Simulation summary

When SnZnO$_{2}$ [Pm, monoclinic] (biaxially strained by +0.75% in the (001) plane) is calculated with SevenNet-0 (machine-learned potential), the cell volume per atom is 15.9 Å3/atom.
When PbCa$_{3}$F$_{8}$ [P4/mmm, tetragonal] (strained +3.6% in shear between [110] and [001]) is calculated with HSE06@PBE, the calculated E$_{g}$^dir is 6.059 eV.
We ran DFT-PBEsol on NiRuSi$_{4}$ [R$\bar{3}$m, rhombohedral] (remark: without LO-TO splitting) and found that its top zone-centre optical mode is 363 cm⁻¹.
When Hf$_{2}$CN [P4/mmm, tetragonal] is calculated with DFT-PBE, the bulk modulus B is 251 GPa.
When Zn2SSe [P-4m2] is calculated with DFT-PBEsol, the cell volume per atom is 20.8 Å3/atom.
When an atomically thin sheet of GeSb$_{2}$Se$_{4}$ (biaxial strain ε$_{∥}$ = -1%) is calculated with rev-vdW-DF2 (remark: doubtful), the electron affinity (EA) is 5.56 eV.
We ran DFT-PBE on CdMg$_{2}$PAs [P3m1, trigonal] and found that its lowest ω$_{opt}$(Γ) (< 0 if imaginary) is 105.9 cm⁻¹.
We ran DFT-PBE on an atomically thin sheet of GeSc$_{2}$SeTe$_{3}$ (remark: doubtful) and found that its work function φ is 4.73 eV.